Calculated properties

With DFT-r2SCAN, we obtain for BaMn4Sn2 [P42/mnm] an energy of formation of -0.2 eV per atom.